First-principles data

[Ga(NH3)5(H2O)]³⁺(aq), octahedral, S = 0 by B3LYP-D4/C-PCM with no outer waters → O-H bond length of the most positive H 0.972 Å, zero-point energy 578.0 kJ/mol, coordination number of Ga 6
[Ta(C2H4O2)(OH)3(H2O)](aq), distorted octahedral, singlet, ligand bound by 2 alcohol O; ligand, in any protonation state: ethylene glycol by B3LYP-D4/C-PCM with no outer waters → O-H bond length of the most positive H 0.971 Å, zero-point energy 330.5 kJ/mol, coordination number of Ta 6
aqueous [Ge(C6H4O2)(OH)4]²⁻, octahedral, singlet, ligand bound by 2 phenolic O; ligand, in any protonation state: catecholate by B3LYP-D4/C-PCM with no outer waters → O-H bond length of the most positive H 0.968 Å, zero-point energy 366.8 kJ/mol, coordination number of Ge 6
aqueous [NbO(C2H3O2)(OH)2(H2O)], distorted octahedral, singlet, ligand bound by 2 carboxyl O; ligand, in any protonation state: acetate by B3LYP-D4/C-PCM with no outer waters → O-H bond length of the most positive H 0.971 Å, zero-point energy 270.7 kJ/mol, coordination number of Nb 6
[Pt(C2H3N3)(H2O)3]²⁺ dissolved in water, square planar, singlet, ligand bound by 1 ring N, protonated at ring N; ligand, in any protonation state: 1,2,4-triazole by B3LYP-D4/C-PCM with no outer waters → O-H bond length of the most positive H 0.976 Å, zero-point energy 368.8 kJ/mol, coordination number of Pt 4
[WCl5(H2O)](aq), six-coordinate octahedral, total spin 1/2 by B3LYP-D4/C-PCM with no outer waters → O-H bond length of the most positive H 0.974 Å, zero-point energy 80.3 kJ/mol, coordination number of W 6
[Co(C3H4N2)(OH)(H2O)4]²⁺ dissolved in water, octahedral, singlet, ligand bound by 1 ring N, protonated at ring N; ligand, in any protonation state: pyrazole by B3LYP-D4/C-PCM with no outer waters → O-H bond length of the most positive H 0.974 Å, zero-point energy 502.3 kJ/mol, coordination number of Co 6
[TiO(C2H3O2)(OH)3(H2O)]²⁻ dissolved in water, distorted octahedral, singlet, ligand bound by 1 carboxyl O; ligand, in any protonation state: acetate by B3LYP-D4/C-PCM with no outer waters → O-H bond length of the most positive H 0.969 Å, zero-point energy 303.7 kJ/mol, coordination number of Ti 6
[Co(CH4N2O)(H2O)5]²⁺ dissolved in water, octahedral, quartet, ligand bound by 1 carbonyl O; ligand, in any protonation state: urea by B3LYP-D4/C-PCM with no outer waters → O-H bond length of the most positive H 0.971 Å, zero-point energy 490.4 kJ/mol, coordination number of Co 6
[Sn(C2H6O7P2)(H2O)3](aq), roughly square pyramidal, singlet, ligand bound by 2 phosphoryl O, protonated at alcohol O and phosphoryl O ×2; ligand, in any protonation state: 1-hydroxyethane-1,1-diphosphonate by B3LYP-D4/C-PCM with no outer waters → O-H bond length of the most positive H 0.974 Å, zero-point energy 472.2 kJ/mol, coordination number of Sn 5
[Hf(C3H2O4)2(H2O)3](aq), distorted pentagonal bipyramidal, singlet, ligand bound by 4 carboxyl O; ligand, in any protonation state: malonate by B3LYP-D4/C-PCM with no outer waters → O-H bond length of the most positive H 0.972 Å, zero-point energy 478.7 kJ/mol, coordination number of Hf 7
[Ru(C7H6N2)(H2O)5]³⁺(aq), octahedral, doublet, ligand bound by 1 ring N, protonated at ring N; ligand, in any protonation state: benzimidazole by B3LYP-D4/C-PCM with no outer waters → O-H bond length of the most positive H 0.974 Å, zero-point energy 658.4 kJ/mol, coordination number of Ru 6
[WO(OH)(H2O)4]²⁺ dissolved in water, distorted octahedron, spin multiplicity 2 by B3LYP-D4/C-PCM with no outer waters → O-H bond length of the most positive H 0.975 Å, zero-point energy 303.7 kJ/mol, coordination number of W 6
MoO2(O2)(OH)⁻ (aq), roughly trigonal bipyramidal, singlet, ligand bound by 2 O; ligand, in any protonation state: peroxide by B3LYP-D4/C-PCM with no outer waters → O-H bond length of the most positive H 0.971 Å, zero-point energy 62.9 kJ/mol, coordination number of Mo 5
aqueous [NbO(O2)2(H2O)2]⁻, roughly pentagonal bipyramidal, singlet, ligand bound by 4 O; ligand, in any protonation state: peroxide by B3LYP-D4/C-PCM with no outer waters → O-H bond length of the most positive H 0.972 Å, zero-point energy 163.6 kJ/mol, coordination number of Nb 7
[Mn(OH)(H2O)5]²⁺ dissolved in water, octahedrally coordinated, four unpaired electrons, S = 2 by B3LYP-D4/C-PCM with no outer waters → O-H bond length of the most positive H 0.974 Å, zero-point energy 358.6 kJ/mol, coordination number of Mn 6
aqueous [GeCl2(OH)2(H2O)], trigonal bipyramidal, singlet by B3LYP-D4/C-PCM with no outer waters → O-H bond length of the most positive H 0.974 Å, zero-point energy 145.5 kJ/mol, coordination number of Ge 5
[Cu(C2H8N2)(OH)](aq), distorted T-shaped, singlet, ligand bound by 2 amine N; ligand, in any protonation state: ethylenediamine by B3LYP-D4/C-PCM with no outer waters → O-H bond length of the most positive H 0.967 Å, zero-point energy 329.4 kJ/mol, coordination number of Cu 3
aqueous [Zr(O2)(H2O)6]²⁺, distorted dodecahedral, singlet, ligand bound by 2 O; ligand, in any protonation state: peroxide by B3LYP-D4/C-PCM with no outer waters → O-H bond length of the most positive H 0.971 Å, zero-point energy 399.2 kJ/mol, coordination number of Zr 8
[Ti(OH)3(H2O)3](aq), six-coordinate octahedral, total spin 1/2 by B3LYP-D4/C-PCM with no outer waters → O-H bond length of the most positive H 0.971 Å, zero-point energy 286.8 kJ/mol, coordination number of Ti 6
[Hf(OH)3(H2O)4]⁺ cation in water, seven-coordinate pentagonal bipyramid, singlet spin state by B3LYP-D4/C-PCM with no outer waters → O-H bond length of the most positive H 0.971 Å, zero-point energy 355.4 kJ/mol, coordination number of Hf 7
[La(C6H4O2)(H2O)7]⁺ cation in water, capped square antiprismatic, singlet, ligand bound by 2 phenolic O; ligand, in any protonation state: catecholate by B3LYP-D4/C-PCM with no outer waters → O-H bond length of the most positive H 0.970 Å, zero-point energy 659.1 kJ/mol, coordination number of La 9
[Ir(NO3)(H2O)5]²⁺ dissolved in water, octahedral, singlet, ligand bound by 1 O; ligand, in any protonation state: nitrate by B3LYP-D4/C-PCM with no outer waters → O-H bond length of the most positive H 0.976 Å, zero-point energy 387.1 kJ/mol, coordination number of Ir 6
[CrF5(OH)](aq), octahedral, S = 0 by B3LYP-D4/C-PCM with no outer waters → O-H bond length of the most positive H 0.991 Å, zero-point energy 64.4 kJ/mol, coordination number of Cr 6